Simulation summary

DFT-HSE06 predicts that Ga_In (site 1 of 4) in a sheet of In4Se3S (12.5% Ga substitution) has a valence band maximum below the vacuum level of 6.5 eV.

PBEsol+DMFT gives Cd substituting for Ag (site 2 of 2) in Ag3NbSe2Te2 (space group Cmm2) (1 in 12) a long-time d-shell moment in the paramagnet (maximum over sites) of 0.434 Bohr magnetons and a maximum short-time (τ = 0) d-shell moment of 1.742 Bohr magnetons.

PBEsol+DMFT gives a (110)-oriented surface of Mn-Au-Ag compound MnAuAg (space group I4mm, No. 107) (11.8 Å thick film) a long-time d-shell moment in the paramagnet (maximum over sites) of 4.007 Bohr magnetons and a maximum short-time (τ = 0) d-shell moment of 4.066 Bohr magnetons.

optB88-vdW gives the Sc-Ru-Au compound Sc3Ru2Au (space group P4/mmm, No. 123) a N(E) within ~0.4 eV of E_F of 0.446 states/eV per atom.

HISS predicts that a (100)-oriented surface of Mg-Ru-Ga compound MgRuGa (space group Amm2, No. 38) (14.7 Å thick film) has a vacuum work function of 4.2 eV.

DFT-PBEsol predicts that Al4PAsSb2 (space group P3m1) has an enthalpy of formation of -0.2 eV per atom.

vdW-DF2 gives Pd substituting for Ir in Y2IrRh (space group Fm-3m) (1 in 8) a substitution energy of 0.2 eV.

DFT-r2SCAN gives Sr_La in La-Sc-Ir-Ga compound La2ScIr4Ga3 (space group C222, No. 21) (substituted fraction x = 1/6) an a-axis length of 6.008 angstrom, a cell length b of 6.013 angstrom, a lattice constant c of 10.82 angstrom, an average of the 17 shortest interatomic distances from the doping site of 3.386 angstrom and a relative change in mean atomic volume of 0.067 %.